Computed values

amorphous InGaZnO4 (cooled at 270 K/ps), In atom (bonded to 6 O at 2.06 to 2.35 Å), defect-free, quenched sample 2 | HSE06 on r2SCAN geometries (remark: such values missed their lab check, which had only other elements; a learned potential made the glass) | indium-115 quadrupolar coupling C_Q -254 MHz